First-principles data

- monoclinic TaYO<sub>4</sub> (P2<sub>1</sub>, no. 4), V<sub>Y</sub><sup>×</sup> center, 24 atoms/cell: RPBE calculated widest gap near the Fermi level 2.483 eV, calculated gap between filled and empty levels 0.579 eV [measured: undoped TaYO4 (phase not stated): optical gap = 5.2 eV (luminescence excitation spectrum)]
- tetragonal Bi<sub>2</sub>O<sub>2</sub>Se (I4/mmm, no. 139), (101) surface, film thickness 11.2 Å: LAK ionization potential 4.74 eV [measured: Bi2O2Se (I4/mmm): ionisation energy = 5.1 eV (n-type, valence band level)]